According to N12, Hg2S4SnZn in P-42m has an electron band mass of 0.46 m0.

According to PBEsol+D3(BJ), Al2Te5 in I4/m has an electron band mass of 0.74 m0.